Calculated properties

Formula  Space group  Case  Theory  Remark  Result  expt.
PbFBr  P4/nmm, No. 129  two-dimensional structure, 2 layers  r2SCAN+rVV10  -  EA 4.21 eV  -
Ga4TeSeS2  P3m1, No. 156  -  r2SCAN+D4  -  computed band gap Eg 0.53 eV  -
Sb4Se3Te3  Cm  sheet, 2 layers  DFT-LDA  doubtful  EA 5.03 eV  -
beta-RuP4  -  neutral vacant Ru site (site 1 of 2), 30-atom cell  DFT (PBE)  -  computed widest band gap in the vicinity of the Fermi level 0.404 eV; computed energy separation between the highest filled and lowest empty states 0.000 eV  undoped RuP4 (h, triclinic, P-1): band gap = 0.64 eV (powder, 400 to 550 K, thermal gap, twice the resistivity activation energy, resistivity vs temperature)
HfTa2C3  Immm, No. 71  B substituting for C (site 1 of 2), under -1.5% of biaxial strain in the (001) plane ({110} on the underlying cubic axes), 1 in 15  DFT (PBE)  doubtful: it includes the strain energy of another functional's geometry  ΔE_sub 0.61 eV  -
WCo  P-6m2, No. 187  (11-20) surface, 5.4 Å film  DFT (r2SCAN)  doubtful: it includes the strain energy of another functional's geometry  E_surf 2.71 J m⁻²  -
LiRh2As  Fm-3m, No. 225  (1 1 0) surface, 10.3 Å film  DFT-LDA  doubtful: it includes the strain energy of another functional's geometry  E_surf 1.33 J m⁻²  -
layered Li2MnO3  -  neutral vacant Mn site, 36-atom cell  DFT-LDA  doubtful: the moment doesn't fit the electron count, so bands are partly filled on this k-mesh  net spin magnetic moment per cell 0.757 Bohr magnetons; maximum local spin moment 2.526 Bohr magnetons  -
ZrSi2N4  I-42d, No. 122  -  GFN1-xTB (tight binding)  -  computed band gap Eg 1.21 eV  -
In5As4Sb  I-4m2, No. 119  -  PET-MAD-S 1.6+D3(BJ) (machine-learned potential)  -  elastic constant C44 32.52 GPa; VRH Poisson's ratio 0.312; empirically estimated Vickers hardness 3.530 GPa; speed of sound (longitudinal, polycrystalline) 3.890 km/s; speed of sound (shear waves, polycrystal) 2.032 km/s; ΘD (elastic) 219.8 K  -
CdZnSnO4  Pmc2_1, No. 26  -  PBE+D3(BJ)  doubtful: it relaxed to a cell whose proportions differ from the given one's by over 8%  formation energy from the elements -1.43 eV atom⁻¹  -
La2Sb  I4/mmm, No. 139  (1 0 0) surface, 9.1 Å film  DFT (PBE)  -  electronic density of states near the Fermi level (within about 0.2 eV) 1.259 states/eV per atom  -
C  -  Si substituting for C in a sheet, 1 in 32  hybrid DFT (HSE06)  doubtful  valence band maximum below the vacuum level 4.30 eV  -
In2Ga3As2N3  C2, No. 5  -  DFT (r2SCAN)  -  volume 16.9 A^3/atom  -
BiSb  R3m, No. 160  (11-20) surface, 9.0 Å film  PBEsol+D3(BJ)  -  E_surf 0.74 J m⁻²  -
BiSb5Te9  Cm, No. 8  -  r2SCAN+D3(BJ)  -  directional harmonic mean hole mass ⟨1/mh*⟩⁻¹ 0.096 m₀  -